Formula  Symmetry  Method  Remark  Result
Ti2Ir2Co2MgGa  P-4m2  DFT-PBEsol  -  magnetic moment 0.13 μB/atom
TiRuPtAl  I-4m2  DFT-PBEsol  -  lowest optical phonon at the zone centre (negative if imaginary) 137.2 cm⁻¹
SiH3Cl  Cmc21  HSE12  doubtful  hole mass (harmonic mean over directions) 1.713 m_e
ordered CdSe0.2Te0.8  I-4  GLLB-SC  -  hole mass (harmonic mean over directions) 0.206 m_e